Calculated properties

Si0.5Ge0.5(100)-(2×1), with one H on each dimer atom, then modified (added HCl: 1.6 per nm²), recoil ejection of Cl from the surface, kick along the outward normal to the Cl atom, which has 1 Cl-Si bond to the surface and is outermost, 1.22 nm² cell at 0 K by HSE06 on r2SCAN geometries (remark: not checked against measurements) → rigid dissociation energy for loss of neutral Cl (no atoms relaxed) 4.14 eV
β-Si3N4(0001) with 6.0 NH2 and 6.0 NH per nm², band of the scissor of NH2 bonded to Si (one mode per cell) at the reacting site before the step N-HfCl3* + NH3 → N-HfCl2(NH2)* + HCl (earlier: HfCl4 binds at N-H and loses Cl as HCl), 1.5 nm² cell by r2SCAN+rVV10 (remark: not checked against measurements) → absolute IR intensity A per cell (E-field perpendicular to the surface) 24 km/mol